Computed values

amorphous HfO2 with 6.7 OH per nm², reaction O-H* + HfCp(NMe2)3 → O-Hf(C5H5)(NMe2)2* + HNMe2 (HfCp(NMe2)3 = (cyclopentadienyl)tris(dimethylamido)hafnium) at a full inhibitor layer of trimethoxy(phenyl)silane (bound by SiPh(OMe)3 + H* → SiC8H11O2* + CH4O; 2.5 per nm²), less one molecule per cell,, 1.19 nm² cell by r2SCAN+rVV10 (remark: a surface atom is drawn up, over an unknown barrier; an unconfirmed saddle; one patch of a glass that a learned potential made; the reference layer relaxed to a lower form) => Bader net atomic charge of the reacting O at the saddle point -1.32 e, Bader net atomic charge of the reacting H at the saddle point 0.56 e, Bader net atomic charge of the reacting Hf at the saddle point 2.44 e, Bader net atomic charge of the reacting N at the saddle point -1.25 e